First-principles data

Na2LaBiTeS3 (Pm) by DFT (r2SCAN) => average nearest-neighbor distance around Te (CN = 6) 3.139 Å, average nearest-neighbor distance around S (CN = 6) 2.969 Å
CdBi2HfO6 (R3) by DFT (r2SCAN) => frequency of the lowest Γ-point optical mode (negative values denote imaginary frequencies) 73.68 cm^-1, mean high-frequency relative permittivity 5.320, polarization-averaged long-wavelength refractive index 2.307, refractive index difference ne − no -0.091